tetragonal CaSnO<sub>2</sub>S (P4mm, no. 99) by LAK => calculated band-gap energy 1.55 eV
orthorhombic CdZnGeO<sub>4</sub> (Imma, no. 74) by evGW0@PBEsol => calculated band-gap energy 2.14 eV